Computed values

Compound	Theory	Volume [Å³ per atom]
rock salt calcium monoselenide	DFT-r2SCAN	26